Computed values

When CoMnS2 (space group R-3m, No. 166) (-2% uniaxial strain along [0001]) is calculated with TPSS, the magnetic moment per atom is 1.40 Bohr magnetons per atom.